Computed values

Calculations on Rh on Co's site in CoSi2 (Fm-3m) with r²SCAN yield a q_Bader(Rh) of -1.72 e, a magnetic moment on the Rh atom of 0 μ_B, a trace of the relaxation volume tensor of 6.8 Å^3 and a minimum Rh-Si distance of 2.41 Å.
With r²SCAN, we obtain for a single interstitial Rh atom in a-ZrSiO4 (charge state 0, averaged over cells) (remark: a learned potential made the glass) a Rh Bader charge, transition-state configuration of migration of 0.30 e, a M_tot (migration transition state) of 1 μ_B, a d_min(Rh–X), X = any atom, migration saddle point of 2.28 Å and a strain energy of the amorphous host at the migration saddle point of 0.58 eV.
With r²SCAN on r²SCAN+rVV10 geometries, we obtain for a surface Rh atom (bonded to H and 9 Rh; level with the adsorbate-free surface's top heavy atom; one of 2 alike) beside reacted SiHCl3 (split into Cl2Si (on Rh), H (on Rh) and Cl (on Rh)) on bare Rh(111) (coverage 1.01 per nm²) (remark: other products may be lower) a ground-state Bader charge of Rh of 0.01 e, a Bader charge on Rh in the core-hole state, including the charge of the hole of -0.11 e and a highest minus lowest initial-state Rh 3d5/2 core-level shift (CLS) among like atoms of 0.09 eV.
With r²SCAN, we obtain for Rh_i in a-SiBCN:H (8% H) (charge state 0, averaged over cells) (remark: the glass is a bond-switching model; the guest binds to a flaw of the glass in some cells; charge or spin leaves the guest in some cells) a q_Bader(Rh) at the starting point of migration of -0.27 e, a net magnetic moment (spin) before the hop of 1 μ_B, a d_min(Rh–X), X = any atom, migration initial state of 2.02 Å and a strain energy of the amorphous host at the initial state of the hop of 0.95 eV.
With r²SCAN, we obtain for a rhodium-for-iridium substitution (Rh_Ir) in IrAl (Pm-3m) a q_Bader(Rh) of -1.78 e, a magnetic moment on the Rh atom of 0 μ_B, a trace of the relaxation volume tensor of -0.4 Å^3, a minimum Rh-Al distance of 2.58 Å and a minimum Rh-Ir distance of 3.00 Å.
With r²SCAN, we obtain for rhodium diffusion by exchange with a vacancy in RuTi (Pm-3m) (initial configuration Rh on Ti site plus V(Ti), ground-state pair has Rh shifted to the Ru site) a QTAIM (Bader) net atomic charge of Rh at the saddle point of -0.53 e, a m_Rh at the TS of 0 μ_B, a saddle-point relaxation volume of -2.0 Å^3, a closest Rh-Ru contact in the saddle-point configuration of 2.68 Å and a closest Rh-Ti contact in the saddle-point configuration of 2.87 Å.
With r²SCAN, we obtain for an added rhodium atom in densified amorphous SiO2 (charge state -1, ground-state site in each structural model, averaged over models) (remark: the glass is a bond-switching model) a QTAIM charge of Rh of -0.54 e and a total magnetization of 0.0 μ_B.
With r²SCAN, we obtain for a single interstitial Rh atom in a-Sc2O3 (charge state +1, ground-state site in each structural model, averaged over models) (remark: a learned potential made the glass) a QTAIM charge of Rh of 0.44 e and a total magnetization of 0.0 μ_B.